Computed values

1. SbPTe3 (C2/m): r2SCAN+D3(BJ) mean distance from the P site to its 5 nearest neighbours 2.860 Å